DFT results

formula, space group, theory, R at λ = 450 nm [%], R at λ = 550 nm [%], R at λ = 633 nm [%], R at λ = 650 nm [%]
LaCo2Al10, Cmcm, r2SCAN meta-GGA, 59, 61, 62, 62
Ti4NbIn3, "I4/mmm, no. 139", r2SCAN meta-GGA, 49, 57, 57, 57
BaPdH4, "Cmcm, no. 63", r2SCAN meta-GGA, 19, 35, 42, 43
LaNi3Ga2, P6/mmm, r2SCAN meta-GGA, 46, 44, 55, 57
RhPd3, Pm-3m, r2SCAN meta-GGA, 70, 72, 75, 75
Zr2PtAl3, "R-3m, no. 166", r2SCAN meta-GGA, 47, 55, 54, 56
MnFeCoAl, "F-43m, no. 216", r2SCAN meta-GGA, 41, 55, 56, 56
Ta6Mo, R-3m, r2SCAN meta-GGA, 48, 46, 47, 48
Ca2AgZn7, "P-4m2, no. 115", r2SCAN meta-GGA, 71, 81, 84, 84
ScCoGa2, "Pnma, no. 62", r2SCAN meta-GGA, 48, 54, 53, 53
AuSnTe, "P213, no. 198", r²SCAN+rVV10, 57, 58, 55, 54
Zr5Ti, "P-62m, no. 189", r2SCAN meta-GGA, 63, 63, 61, 61
LaPd4Al6, "P-6m2, no. 187", r2SCAN meta-GGA, 49, 59, 63, 64
HfZr2Ni2, "P4/mbm, no. 127", r2SCAN meta-GGA, 51, 57, 60, 62
Ta2WSi6, "C222, no. 21", r2SCAN meta-GGA, 53, 51, 51, 50
Y2RuRhGa, "Imm2, no. 44", r2SCAN meta-GGA, 51, 45, 50, 51
Y2HfIr4Si3, "P-4m2, no. 115", r2SCAN meta-GGA, 44, 44, 43, 44
Ba2YPt4Sn3, "P-4m2, no. 115", r2SCAN meta-GGA, 40, 42, 56, 57
Zn8GaAl2, "C2/m, no. 12", r2SCAN meta-GGA, 80, 76, 88, 90
CaPdIn2, "Cmcm, no. 63", r2SCAN meta-GGA, 53, 51, 54, 55
LaMg2InGa, "I4mm, no. 107", r2SCAN meta-GGA, 56, 58, 56, 57
Mg3NiPd2Ga3, P-62m, r2SCAN meta-GGA, 54, 67, 74, 75
La6Mg5Zn, "Cmmm, no. 65", r2SCAN meta-GGA, 59, 58, 63, 63
Zr6NiSb2, "P-62m, no. 189", r2SCAN meta-GGA, 48, 52, 50, 50
YSc2CuAl3Ge2, "Amm2, no. 38", r2SCAN meta-GGA, 51, 53, 56, 56
Ca8Pt3Au2, Cmmm, r2SCAN meta-GGA, 54, 55, 66, 67
YSc2Ag2, "Cmcm, no. 63", r2SCAN meta-GGA, 44, 45, 50, 51
SrSnSb, "Cmcm, no. 63", r²SCAN+rVV10, 45, 37, 33, 32
V2Ni5Ru, Pbam, r2SCAN meta-GGA, 68, 68, 70, 70
Ca2Cu4Zn3Ga, "P-4m2, no. 115", r2SCAN meta-GGA, 70, 82, 83, 83
LaNiZn2Ga, "Imm2, no. 44", r2SCAN meta-GGA, 58, 52, 58, 58
Sr3In4Al2, "C2/m, no. 12", r2SCAN meta-GGA, 57, 60, 58, 57